crystal	symmetry	case	functional	remark	surface energy [J/m2]
(110) Ag2MnCr2S6 surface	C2/m, No. 12	10.1 Å film	r2SCAN	-	0.7
SrCa4Mg	P4/mmm	(110) surface, 8.5 Å film	HSE12s	doubtful: it includes the strain energy of another functional's geometry	0.5
(0001) MgAg3Zn3 surface	P63/m, No. 176	9.0 Å film	PET-MAD-S 1.6 (machine-learned potential)	-	0.9
(110) PbSn2S2Se surface	Cmc21, No. 36	11.3 Å film	PET-MAD-S 1.6 (machine-learned potential)	doubtful: the cell's symmetry or starting geometry may have kept it from a lower structure	0.1
VSn2	I4/mcm	(101) surface, 8.3 Å film	HSEsol	doubtful: it includes the strain energy of another functional's geometry	1.1
(110) Sc5NiAg4 surface	P4/mmm, No. 123	9.3 Å film	PET-OMat-S (machine-learned potential)	-	1.0
(110) Rb2PdCl3I surface	Amm2, No. 38	8.2 Å film	HSE06	-	0.1
(100) MgZn4S4Se surface	Imm2, No. 44	5.8 Å film	r2SCAN	-	0.6
IrRh3	Pmmm	(110) surface, 4.4 Å film	HSE06	doubtful: it includes the strain energy of another functional's geometry	2.4
(10-10) Y3Pd2Ga3Ge surface	P-62m, No. 189	19.1 Å film	LDA	doubtful: it includes the strain energy of another functional's geometry	1.7
(0001) MgNiO3 surface	R-3, No. 148	13.5 Å film	HSE06	-	0.9
(010) MgTiAu4 surface	Cmmm, No. 65	17.2 Å film	MACE-MPA-0 (machine-learned potential)	-	1.1